First-principles data

1. double perovskite Ba2MgWO6 (space group Fm-3m), (100) surface, ending in MgWO4 over O, from the bulk band edges: HSE06 E_vac − E_VBM 7.31 eV
2. SnRhZr(101̄0) surface (space group P6̄2c), outermost layer Zr, subsurface Zr and 2 Rh: r²SCAN half the trace of the surface stress tensor (tensile positive) 2.2 N/m
3. triclinic perovskite bismuth nickelate(1̄ 1 2) surface, outermost layer 2 O, subsurface 2 O and O, from the bulk band edges: r²SCAN+U CBM depth below vacuum 5.13 eV
4. IST(0 1 1) surface (space group Immm), outermost layer half a plane of In, subsurface Te, In and Sb: r²SCAN+rVV10 specific surface energy 0.51 J/m2
5. lithium orthogermanate(2 2 1) surface (space group Cmcm), outermost layer half a plane of Li, subsurface Li, 2 O (out of LiO₂), Li (out of LiO₂), O, Li, GeO, half a plane of Li and GeO: r²SCAN offset of occupied surface levels above the VB edge 0.15 eV, offset of the empty surface band minimum below the bulk CBM 0.75 eV, half the trace of the surface stress tensor (tensile positive) 0.1 N/m
6. BeGeN₂ (space group I4̄2d), germanium-on-nitrogen antisite: r²SCAN with HSE06 band edges (2+/3+) triple donor level above the valence band 0.88 eV, (2+/3+) triple donor level below the conduction band 3.58 eV, (1+/2+) double donor level above the valence band 1.18 eV, (1+/2+) double donor level below the conduction band 3.28 eV, (0/1+) donor level above the valence band 1.95 eV, (0/1+) donor level below the conduction band 2.51 eV
7. NiBaGe(1 0 0) surface (space group Pnma), outermost layer BaGe, subsurface Ni: r²SCAN specific surface energy 0.75 J/m2
8. GaNi₂Ti₂Sb (space group I4̄2d), tin replacing antimony: HSE06 (1-/0) acceptor level above the valence band 0.04 eV, (1-/0) acceptor level below the conduction band 0.67 eV
9. ordered Hf₀.₅Zr₀.₅O₂ (space group Pc), lanthanum–titanium defect pair (La(Hf)–Ti(Hf)), ordered mixed crystal: HSE06 (remark: the host may rearrange around La_Hf–Ti_Hf(+1); the host may rearrange around La_Hf–Ti_Hf(+2)) (1+/2+) double donor level above the valence band 0.50 eV, (1+/2+) double donor level below the conduction band 5.09 eV
10. Li₂Rb₂SiO₄ (space group P1̄), vacancy on the lithium sublattice, lattice site 2i, frac. coords [0.43, 0.19, 0.44]: r²SCAN with HSE06 band edges (remark: further charges may be stable) zero-phonon line for electron capture in charge state 0 3.93 eV, relaxation energy for electron capture in charge state 0 1.35 eV, ⟨ħω⟩ (e⁻ capture, initial q = 0) 65 meV, lower bound to the Huang-Rhys S factor for electron capture at a centre in charge state 0 20.8, classical ΔEb for nonradiative electron capture at charge 0 1.23 eV, emission peak energy for radiative electron capture in charge state 0 2.58 eV
11. hafnium disulphide (space group Fd3̄m), vacancy on the sulfur sublattice: HSE06 (remark: further charges may be stable) (1+/2+) double donor level above the valence band 1.42 eV, (1+/2+) double donor level below the conduction band 0.02 eV, (0/1+) donor level above the valence band 1.43 eV, (0/1+) donor level below the conduction band 0.00 eV
12. antimony(III) sulfide (space group C2/m), phosphorus replacing sulfur, most favourable growth environment for this defect, position 4i, (x, y, z) = (0.15, 0, 0.17): r²SCAN+rVV10 with HSE06 band edges formation energy with the Fermi level at midgap 0.73 eV
13. AgY₃O₆(0 1 1̄) surface (space group P1̄), outermost layer half a plane of AgO₂, subsurface Y, from the bulk band edges: r²SCAN E_vac − E_VBM 6.04 eV
14. VAgP₂O₇(1 0 1̄) surface (space group P2₁/c), outermost layer O (out of PO), subsurface O, P (out of PO), O, O, P, 3 O, AgV, AgV, 3 O, P, O, O and PO, from the bulk band edges: HSE06 CBM depth below vacuum 4.44 eV
15. chalcopyrite SnMgSb₂, aluminum replacing tin: HSE06 (1-/0) acceptor level above the valence band 0.02 eV, (1-/0) acceptor level below the conduction band 1.00 eV
16. B20 RuGe (space group P2₁3), indium replacing germanium: HSE06 (1-/0) acceptor level above the valence band 0.00 eV, (1-/0) acceptor level below the conduction band 0.61 eV
17. PtAgO₂ (space group P2/m), vacancy on the silver sublattice, 1c position, (x, y, z) = (0, 0, 0.5), μi fixed by equilibrium with the crystal's decomposition products: r²SCAN with HSE06 band edges (remark: further charges may be stable) E_form at the VBM (q = 0) 0.97 eV, E_form at the VBM (q = -1) 1.26 eV
18. RuPS(0 1 0) surface (space group P2₁/c), outermost layer PS, subsurface 2 Ru: r²SCAN shift of the outer S atoms toward the vacuum, relative to the slab midplane 0.01 Å, shift of the outer P atoms toward the vacuum, relative to the slab midplane -0.07 Å
19. YAlTeO6 (space group P-31c), Mg on Y's site, in the growth that favours it most: r²SCAN with HSE06 band edges (remark: further charges may be stable) formation energy with the Fermi level at midgap 1.02 eV
20. ScAlN2 (space group Pmc21), interstitial N: r²SCAN with HSE06 band edges (1+/2+) double donor level above the valence band 0.66 eV, (1+/2+) double donor level below the conduction band 3.57 eV, (0/1+) donor level above the valence band 1.08 eV, (0/1+) donor level below the conduction band 3.14 eV, (1-/0) acceptor level above the valence band 1.79 eV, (1-/0) acceptor level below the conduction band 2.44 eV
21. Pd₀.₇₄₆Al₀.₂₅₄ (space group Fm3̄m), randomly substituted solid solution: r²SCAN E_form -0.56 eV/atom
22. wurtzite zinc(II) sulfide (space group P6₃mc), interstitial zinc: DD-RSH-CAM (remark: further charges may be stable) (1+/2+) double donor level above the valence band 2.54 eV, (1+/2+) double donor level below the conduction band 1.61 eV, (0/1+) donor level above the valence band 3.03 eV, (0/1+) donor level below the conduction band 1.12 eV
23. 2H-copper scandium oxide(213̄0) surface (space group P6₃/mmc), outermost layer CuO₂, subsurface 2 Sc, from the bulk band edges: r²SCAN E_vac − E_VBM 4.52 eV
24. LuV₀.₅Fe₀.₅O₃ (space group Pnma), randomly substituted solid solution: r²SCAN+U mean absolute spin magnetic moment within Fe atomic spheres 3.93 μ_B, mean absolute spin magnetic moment within V atomic spheres 1.44 μ_B
25. C3H10N2TeZn (space group Pbcm), (100) surface, ending in H over CH2, from the bulk band edges: r²SCAN+rVV10 CBM depth below vacuum 0.44 eV
26. strontium gallate(1 0 0) surface (space group Ama2), outermost layer GaO, subsurface O, from the bulk band edges: HSE06 CBM depth below vacuum 4.47 eV
27. Ba(OH)I·4H₂O (space group P1̄): r²SCAN+rVV10 calculated band gap energy Eg of the free-standing monolayer 4.57 eV, calculated smallest direct gap of the isolated layer 4.57 eV, calculated single-layer band gap including spin-orbit interaction 4.34 eV
28. molybdic oxide (space group Pna2₁), antimony replacing molybdenum, under the most favorable growth conditions for the defect: r²SCAN with HSE06 band edges E_form at the VBM (q = +2) -0.23 eV, E_form at the VBM (q = 0) 2.48 eV, E_form at the VBM (q = -1) 3.56 eV
29. 4H-AlN (space group P63mc), (10-10) surface, ending in AlN over Al2N2, from the bulk band edges: HSE06 CBM depth below vacuum 1.39 eV; vs experimental value: AlN (wurtzite, P63mc): electron affinity = 1.9 eV (298 K)
30. V₂Y₂O₇(0 1 1̄) surface (space group P1̄), outermost layer O, subsurface 2 V, from the bulk band edges: r²SCAN+U CBM depth below vacuum 4.66 eV
31. thoreaulite (Ta₂SnO₆), (0 0 1) slab, outermost layer O, subsurface O and O, from the bulk band edges: HSE06 CBM depth below vacuum 3.92 eV
32. bixbyite In2O3 (space group Ia-3), C on O's site next to a vacancy of O: HSE06 binding energy Eb for EF at the CBM (> 0 is attractive) 1.59 eV, binding energy Eb for neutral pair from neutral constituents (> 0 is attractive) 1.59 eV